DFT results

DFT (r2SCAN) predicts that ZrTaMn₂ (Cmmm, orthorhombic) has a total magnetic moment per atom of 0.13 μB per atom.

HSE12s predicts that La₂Rh₂Ag (P2/m, monoclinic) (+1.2% biaxial strain in the (001) plane) has an electronic DOS in a window of about ±0.2 eV centered on the Fermi energy of 0.468 states/eV per atom.